Computed values

- NdOI in P4/nmm, at 8 GPa: PBE+D3(BJ) ΔV/V -17.10 %
- TiSO$_{5}$ in Pnma, no. 62: HSE06 theoretical energy band gap 3.63 eV
- MgZn$_{2}$O$_{3}$ in Imm2, no. 44, +2% uniaxial strain along [010]: PBE average electron effective mass 0.23 mₑ
- mercury gallium sulfide in Ama2, no. 40, +1.2% biaxial strain in the (001) plane: PET-OMAD-S (machine-learned potential) strain energy 0.786 meV per atom, mean in-plane stress σ$_{∥}$ (positive = tensile) 0.473 GPa
- PbMgS$_{2}$ in R-3m, no. 166: AM05 formation energy per atom -0.88 eV atom⁻¹
- vanadium(IV) telluride, sheet, on the lattice of MoTe2: PBEsol WF 5.02 eV
- Ta2InSnS4 in P-6m2, +0.75% uniaxial strain along [0001]: PET-OMat-S (machine-learned potential) strain energy 0.462 meV per atom, applied uniaxial stress (σ > 0 for tension) 0.891 GPa
- SnGe$_{2}$N$_{4}$ in Imma, no. 74: PBEsol theoretical direct band gap 0.725 eV
- YSc$_{3}$AlN$_{5}$ in R3m, no. 160: PET-MAD-S 1.6 (machine-learned potential) G$_{Hill}$ 142.2 GPa, Hill-averaged Young's modulus 342.6 GPa, C11 384.0 GPa, C12 111.7 GPa, C13 79.88 GPa, C33 427.2 GPa
- ordered Ta$_{0.5}$Nb$_{0.5}$N in P-6, no. 174: PBEsol average volume per atom 11.2 Å^3/atom
- Ca$_{8}$VGe$_{2}$O$_{14}$ in C2, no. 5: r2SCAN theoretical E$_{CBM}$ − E$_{VBM}$ over the mesh k-points only (may exceed the true E$_{g}$, taken as 0 if below 0.1 eV) 0.76 eV
- Ti$_{2}$PdZn in P4/mmm, no. 123: r2SCAN electronic density of states near the Fermi level (within about 0.4 eV) 1.004 states/eV per atom
- BaAl$_{2}$ZrO$_{6}$ in P4/mmm, no. 123: HSE06@PBE theoretical energy band gap 3.60 eV
- ordered Cd$_{0.5}$Zn$_{0.5}$O in Pmc2$_{1}$, no. 26: PBEsol formation energy per atom -1.25 eV atom⁻¹
- cesium lithium lanthanum chloride in P4/mmm, no. 123, P4/mmm order with 33% unlike pairs: PBEsol (remark: doubtful: it includes the strain energy of another functional's geometry) relative energy vs. Fm-3m ordering 82.56 meV per atom
- cubic hafnium(IV) oxide in Fm-3m, no. 225, at 6 GPa: GW (G0W0 from PBE) theoretical direct band gap 5.247 eV [experiment: HfO2 (phase not stated) at ambient pressure: smallest direct gap 5.9 eV]